We ran GLLB-SC on rock-salt magnesium sulphide in Fm-3m, #225 and found that its calculated band gap is 5.4 eV.